{"formula": "gaseous Mo(O)Et", "case": "name: ethyloxomolybdenum", "xc": "G0W0@ωB97X-D3(BJ)//ωB97X-D3(BJ)", "remark": "not checked against measurements", "electron binding energy of occupied level 13, numbered downward from the highest with degenerate levels taken together [eV]": 15.7, "electron binding energy of occupied level 14, numbered downward from the highest with degenerate levels taken together [eV]": 16.2, "electron binding energy of occupied level 15, numbered downward from the highest with degenerate levels taken together [eV]": 20.6, "electron binding energy of occupied level 16, numbered downward from the highest with degenerate levels taken together [eV]": 24.8, "electron binding energy of occupied level 17, numbered downward from the highest with degenerate levels taken together [eV]": 27.0}
{"formula": "gaseous Mo(CO)4(PF3)", "case": "name: tetracarbonyl(trifluorophosphine)molybdenum", "xc": "G0W0@ωB97X-D3(BJ)//ωB97X-D3(BJ)", "remark": "not checked against measurements", "electron binding energy of occupied level 13, numbered downward from the highest with degenerate levels taken together [eV]": 18.5, "electron binding energy of occupied level 14, numbered downward from the highest with degenerate levels taken together [eV]": 19.1, "electron binding energy of occupied level 15, numbered downward from the highest with degenerate levels taken together [eV]": 19.3, "electron binding energy of occupied level 16, numbered downward from the highest with degenerate levels taken together [eV]": 19.3, "electron binding energy of occupied level 17, numbered downward from the highest with degenerate levels taken together [eV]": 22.5, "electron binding energy of occupied level 18, numbered downward from the highest with degenerate levels taken together [eV]": 33.9}
{"formula": "gaseous OtBu", "case": "name: tert-butoxyl radical", "xc": "G0W0@ωB97X-D3(BJ)//ωB97X-D3(BJ)", "remark": "not checked against measurements", "electron binding energy of occupied level 13, numbered downward from the highest with degenerate levels taken together [eV]": 15.9, "electron binding energy of occupied level 14, numbered downward from the highest with degenerate levels taken together [eV]": 16.1, "electron binding energy of occupied level 15, numbered downward from the highest with degenerate levels taken together [eV]": 18.4, "electron binding energy of occupied level 16, numbered downward from the highest with degenerate levels taken together [eV]": 22.8, "electron binding energy of occupied level 17, numbered downward from the highest with degenerate levels taken together [eV]": 24.9, "electron binding energy of occupied level 18, numbered downward from the highest with degenerate levels taken together [eV]": 30.2}
{"formula": "gaseous IrO2F2", "case": "name: difluorodioxoiridium", "xc": "G0W0@ωB97X-D3(BJ)//ωB97X-D3(BJ)", "remark": "not checked against measurements", "electron binding energy of occupied level 13, numbered downward from the highest with degenerate levels taken together [eV]": 17.8, "electron binding energy of occupied level 14, numbered downward from the highest with degenerate levels taken together [eV]": 17.9, "electron binding energy of occupied level 15, numbered downward from the highest with degenerate levels taken together [eV]": 18.4, "electron binding energy of occupied level 16, numbered downward from the highest with degenerate levels taken together [eV]": 30.7, "electron binding energy of occupied level 17, numbered downward from the highest with degenerate levels taken together [eV]": 31.6, "electron binding energy of occupied level 18, numbered downward from the highest with degenerate levels taken together [eV]": 36.6}
{"formula": "gaseous TMCTS", "case": "name: 2,4,6,8-tetramethylcyclotetrasiloxane", "xc": "G0W0@ωB97X-D3(BJ)//ωB97X-D3(BJ)", "electron binding energy of occupied level 13, numbered downward from the highest with degenerate levels taken together [eV]": 14.4, "electron binding energy of occupied level 14, numbered downward from the highest with degenerate levels taken together [eV]": 14.8, "electron binding energy of occupied level 15, numbered downward from the highest with degenerate levels taken together [eV]": 15.2, "electron binding energy of occupied level 16, numbered downward from the highest with degenerate levels taken together [eV]": 15.6, "electron binding energy of occupied level 17, numbered downward from the highest with degenerate levels taken together [eV]": 16.4, "electron binding energy of occupied level 18, numbered downward from the highest with degenerate levels taken together [eV]": 18.3}
{"formula": "gaseous SiEtCl2", "case": "name: dichloro(ethyl)silicon", "xc": "G0W0@ωB97X-D3(BJ)//ωB97X-D3(BJ)", "remark": "not checked against measurements", "electron binding energy of occupied level 13, numbered downward from the highest with degenerate levels taken together [eV]": 17.2, "electron binding energy of occupied level 14, numbered downward from the highest with degenerate levels taken together [eV]": 21.0, "electron binding energy of occupied level 15, numbered downward from the highest with degenerate levels taken together [eV]": 24.6, "electron binding energy of occupied level 16, numbered downward from the highest with degenerate levels taken together [eV]": 25.1, "electron binding energy of occupied level 17, numbered downward from the highest with degenerate levels taken together [eV]": 25.8}
{"formula": "gaseous Ni(C2H4)(CO)3", "case": "name: tricarbonyl(ethylene)nickel", "xc": "G0W0@ωB97X-D3(BJ)//ωB97X-D3(BJ)", "remark": "not checked against measurements", "electron binding energy of occupied level 13, numbered downward from the highest with degenerate levels taken together [eV]": 19.1, "electron binding energy of occupied level 14, numbered downward from the highest with degenerate levels taken together [eV]": 19.9, "electron binding energy of occupied level 15, numbered downward from the highest with degenerate levels taken together [eV]": 24.7, "electron binding energy of occupied level 16, numbered downward from the highest with degenerate levels taken together [eV]": 34.8}
{"formula": "gaseous SnH2Ph", "case": "name: dihydrido(phenyl)tin", "xc": "G0W0@ωB97X-D3(BJ)//ωB97X-D3(BJ)", "remark": "not checked against measurements", "electron binding energy of occupied level 13, numbered downward from the highest with degenerate levels taken together [eV]": 15.4, "electron binding energy of occupied level 14, numbered downward from the highest with degenerate levels taken together [eV]": 15.8, "electron binding energy of occupied level 15, numbered downward from the highest with degenerate levels taken together [eV]": 16.2, "electron binding energy of occupied level 16, numbered downward from the highest with degenerate levels taken together [eV]": 17.4, "electron binding energy of occupied level 17, numbered downward from the highest with degenerate levels taken together [eV]": 19.5, "electron binding energy of occupied level 18, numbered downward from the highest with degenerate levels taken together [eV]": 23.5}